First-principles data

Calculations on the reaction O-Si(OEt)3* + N2H4 → O-Si(OEt)2(NHNH2)* + EtOH (co-reactant's ligand exchange; following O-H* + Si(OEt)4 → O-Si(OEt)3* + EtOH; the grafted Si is bonded to one O of the surface) on α-cristobalite SiO$_{2}$(101) slab with 4.9 single Si–OH groups per square nanometer of surface (calculated in a cell of 1.63 square nanometers) with r²SCAN+rVV10 yield a lower bound on the transition state's imaginary frequency of 278 cm-1.
Calculations on the etch step (*GeH)(*Si)2Si(OH) + HF(g) + H2O(g) → (*GeH)(*Si)2SiF + H2O(g) + H2O(g) (HF replacing OH, with H2O as the proton's relay) on OH/H-terminated Si$_{0.5}$Ge$_{0.5}$(100) (OH on Si and H on Ge in each dimer, alternating sides of the row) (reactant geometry at Si: r(Si–O) = 1.66, r(Si–Si) = 2.35 and 2.36, r(Si–Ge) = 2.47 Å, scissile bond 1.66 Å, A$_{cell}$ = 1.22 nm²) with r²SCAN+rVV10 (remark: one random arrangement of the alloy; the saddle covers only part of the step; so low a frequency is only rough) yield a lower bound on the transition state's imaginary frequency of 128 cm-1.